First-principles data

crystal  space group  case  method  remark  result
substitutional N on the O site in amorphous Ga-Zn-O (Ga:Zn = 1:5)  -  at an O site originally bonded to Zn at 1.85 Å, Zn at 1.94 Å, Zn at 2.02 Å, Zn at 2.44 Å  HISS  a learned potential made the glass; not checked against measurements, and a related check on crystals missed; a single hole may be bound too weakly; one site in one model; includes a lasting rearrangement of the glass  (+1/0) defect level below the bottom of the conduction band 1.06 eV; (+1/0) defect level above the top of the valence band 2.38 eV
F on O's site in amorphous InGaZnO4 (cooled at 270 K/ps)  -  at an O site originally bonded to Ga at 1.88 Å, In at 2.08 Å, Zn at 2.28 Å, In at 2.36 Å  DD-PBE0  a learned potential made the glass; not checked against measurements; one site in one model; one of its charges may have a lower form; includes a lasting rearrangement of the glass  (+1/-1) defect level below the bottom of the conduction band -0.11 eV
F on O's site in amorphous Ga-Zn oxide (Ga:Zn = 5:1)  -  at an O site originally bonded to Ga at 1.90 Å, Ga at 1.92 Å, Zn at 2.01 Å, Zn at 2.12 Å  HISS  a learned potential made the glass; not checked against measurements; one site in one model; one of its charges may have a lower form; includes a lasting rearrangement of the glass  (+1/-1) defect level below the bottom of the conduction band -0.11 eV
H_i defect in amorphous In-Sn oxide, cation ratio In:Sn = 9:1  -  153-atom sample no. 2  r2SCAN meta-GGA  a learned potential made the glass; not checked against measurements; the RPA puts such levels lower in energy; the trap may ionise in a larger cell  +1/-1 transition level depth below the conduction band edge, from the global-minimum site of each charge state -1.28 eV
H_i defect in amorphous In-Ge oxide, cation ratio In:Ge = 5:1  -  155-atom sample no. 5  HSE06 hybrid DFT  a learned potential made the glass; not checked against measurements; the RPA puts such levels lower in energy  depth of the (+1/-1) level below the conduction band edge with each charge state at its most stable site and only the hydride counted at -1 -1.19 eV; +1/-1 transition level depth below the conduction band edge, from the global-minimum site of each charge state -0.74 eV
trigonal tellurium  P3121, trigonal  substitutional O atom (OTe)  DD-RSH-CAM  an unsure finite-size correction; a charge may not be stable; spin-orbit coupling matters here, and is left out; this method missed its lab check  (0/-2) defect level below the bottom of the conduction band 0.05 eV
tetragonal GeSi3  P-4m2, tetragonal  Au interstitial (Au(i)), an ordered alloy  DD-RSH-CAM  a lower state may be missing; spin-orbit coupling matters here, and is left out; less sure for a partly filled d or f shell; a charge may not be stable; this method missed its lab check  (+1/0) defect level below the bottom of the conduction band 0.19 eV; (0/-1) defect level below the bottom of the conduction band 0.06 eV
interstitial O in amorphous Ga-Zn oxide (Ga:Zn = 2:1)  -  at a site where it rests at charge 0 as a peroxide ion, with O bonded to Ga at 1.95 Å, Zn at 2.03 Å, Ga at 2.03 Å, and O bonded to Ga at 1.99 Å, Zn at 2.22 Å  HSE06 (relaxed in HSE06)  a learned potential made the glass; not checked against measurements, and a related check on crystals missed; the RPA puts such levels lower in energy; one site in one model; includes a lasting rearrangement of the glass  (0/-2) defect level below the bottom of the conduction band 1.80 eV
O vacancy capturing one H in amorphous In-Sc-O (In:Sc = 5:1)  -  mean over sites  r2SCAN meta-GGA  a learned potential made the glass; not checked against measurements; the RPA puts such levels lower in energy; some of its traps are shallow in r2SCAN, and may ionise in a larger cell; leaves out sites that trap nothing; at some sites another trap is over 1 eV lower  (+1/-1) defect level below the bottom of the conduction band -0.99 eV; trap depth below EC of the (+1/-1) level, after any downhill migration hop in each charge state -1.11 eV
an O vacancy in amorphous In-Mg-Zn oxide (In:Mg:Zn = 3:1:2)  -  mean over sites  HSE06 hybrid DFT  a learned potential made the glass; not checked against measurements; the RPA puts such levels lower in energy; leaves out sites that trap nothing, so probably too deep for the whole film; some of its traps are shallow in r2SCAN, and may ionise in a larger cell  (+2/0) defect level below the bottom of the conduction band -0.37 eV; trap depth below EC of the (+2/0) level, after any downhill migration hop in each charge state -0.50 eV; thermodynamic +2/0 transition level measured down from the CBM, both charges on a single site -0.17 eV
substitutional N on the O site in amorphous Ga-Zn-O (Ga:Zn = 1:1)  -  at an O site originally bonded to Ga at 1.85 Å, Ga at 1.89 Å, Zn at 1.97 Å  HSE06 hybrid DFT  a learned potential made the glass; not checked against measurements, and a related check on crystals missed; a single hole may be bound too weakly; one site in one model  (+1/0) defect level below the bottom of the conduction band 1.70 eV; (+1/0) defect level above the top of the valence band 1.13 eV
F occupying the oxygen site in amorphous 2:3:1 In-Ga-Zn oxide  -  at an O site originally bonded to Ga at 1.86 Å, Ga at 1.87 Å, In at 2.30 Å  HISS  a learned potential made the glass; not checked against measurements; one site in one model; one of its charges may have a lower form; includes a lasting rearrangement of the glass  (+1/-1) defect level below the bottom of the conduction band -0.30 eV
H_i defect in amorphous In-Sn oxide, cation ratio In:Sn = 5:1  -  155-atom sample no. 6  HSE06 (relaxed in HSE06)  a learned potential made the glass; not checked against measurements; the RPA puts such levels lower in energy  depth of the (+1/-1) level below the conduction band edge with each charge state at its most stable site and only the hydride counted at -1 -1.50 eV; +1/-1 transition level depth below the conduction band edge, from the global-minimum site of each charge state -1.30 eV
an O vacancy in amorphous Ga-Zn oxide (Ga:Zn = 1:2)  -  mean over sites  HSE06 (relaxed in HSE06)  a learned potential made the glass; not checked against measurements; the RPA puts such levels lower in energy  (+2/0) defect level below the bottom of the conduction band 0.25 eV; trap depth below EC of the (+2/0) level, after any downhill migration hop in each charge state 0.14 eV
P on N's site beside a vacancy of N in free-standing monolayer h-BN  -  -  rev-vdW-DF2  the conduction band edge is a weakly bound state; such values missed their lab check  (+1/0) defect level below the bottom of the conduction band 3.35 eV; (0/-1) defect level below the bottom of the conduction band 1.29 eV
F occupying the oxygen site in amorphous 1:2:1 In-Ga-Zn oxide  -  at an O site originally bonded to Ga at 1.95 Å, Ga at 1.98 Å, Zn at 2.03 Å, In at 2.16 Å  DD-PBE0  a learned potential made the glass; not checked against measurements; one site in one model; one of its charges may have a lower form; the ion has left its site, so it's more like an interstitial near a neutral vacancy  (+1/-1) defect level below the bottom of the conduction band -0.41 eV
O_i defect in amorphous In-Ga-Zn oxide, cation ratio In:Ga:Zn = 2:1:2  -  at a site where it rests at charge 0 as a peroxide ion, with O bonded to Ga at 1.93 Å, In at 2.32 Å, In at 2.50 Å, and O bonded to Ga at 1.99 Å, Zn at 2.05 Å  HSE06 (relaxed in HSE06)  a learned potential made the glass; not checked against measurements, and a related check on crystals missed; one site in one model; includes a lasting rearrangement of the glass  (0/-1) defect level below the bottom of the conduction band 0.39 eV
O_i defect in amorphous In-Ga-Zn oxide, cation ratio In:Ga:Zn = 2:1:3  -  at a site where it rests at charge 0 as a peroxide ion, with O bonded to Zn at 1.95 Å, Zn at 2.13 Å, In at 2.24 Å, and O bonded to Zn at 2.02 Å, Ga at 2.16 Å, Zn at 2.47 Å  HISS  a learned potential made the glass; not checked against measurements, and a related check on crystals missed; one site in one model  (0/-2) defect level below the bottom of the conduction band 1.23 eV; (0/-2) defect level above the top of the valence band 1.89 eV
O_i in amorphous In2O3  -  at a site where it rests at charge 0 as a peroxide ion, with O bonded to In at 2.17 Å, In at 2.46 Å, In at 2.46 Å, and O bonded to In at 2.12 Å, In at 2.22 Å  DD-PBE0  a learned potential made the glass; not checked against measurements, and a related check on crystals missed; a single hole may be bound too weakly; one site in one model; may include the glass's own relaxation  (-1/-2) defect level below the bottom of the conduction band 1.27 eV; (-1/-2) defect level above the top of the valence band 1.39 eV
F occupying the oxygen site in amorphous 5:1:3 In-Ga-Zn oxide  -  at an O site originally bonded to Zn at 1.99 Å, In at 2.08 Å, Zn at 2.12 Å, In at 2.19 Å  DD-PBE0  a learned potential made the glass; not checked against measurements; one site in one model; one of its charges may have a lower form; may include the glass's own relaxation  (+1/-1) defect level below the bottom of the conduction band -0.59 eV
rutile GeO2  P42/mnm  Si on O's site  DD-RSH-CAM  the host's gap may be too wide  (+4/+2) defect level below the bottom of the conduction band 1.49 eV
an O vacancy in amorphous In-Y oxide (In:Y = 5:1)  -  mean over 5 sites with 3 In around the O site  HSE06 hybrid DFT  a learned potential made the glass; not checked against measurements; the RPA puts such levels lower in energy; some of its traps are shallow in r2SCAN, and may ionise in a larger cell; leaves out sites that trap nothing; at some sites another trap is over 1 eV lower  (+2/0) defect level below the bottom of the conduction band -0.46 eV; trap depth below EC of the (+2/0) level, after any downhill migration hop in each charge state -0.62 eV; thermodynamic +2/0 transition level measured down from the CBM, both charges on a single site 0.01 eV
H_i in amorphous SnO2  -  mean over samples  r2SCAN meta-GGA  a learned potential made the glass; not checked against measurements; the RPA puts such levels lower in energy; some of its traps are shallow in r2SCAN, and may ionise in a larger cell  +1/-1 transition level depth below the conduction band edge, from the global-minimum site of each charge state -0.77 eV
H_i defect in amorphous In-Sn-Zn oxide, cation ratio In:Sn:Zn = 4:1:1  -  mean over sites  HSE06 (relaxed in HSE06)  a learned potential made the glass; not checked against measurements; the RPA puts such levels lower in energy; some of its traps are shallow in r2SCAN, and may ionise in a larger cell  (+1/-1) defect level below the bottom of the conduction band -1.03 eV; trap depth below EC of the (+1/-1) level, after any downhill migration hop in each charge state -1.05 eV